AuHf₅ (C2/m, monoclinic) by r2SCAN => theoretical density 14.19 g/cm³, mean nearest-neighbor separation 2.956 Å, unit-cell edge length a 10.76 Å, cell length b 3.251 Å, c-axis length 7.900 Å, β (conventional cell) 112.7 deg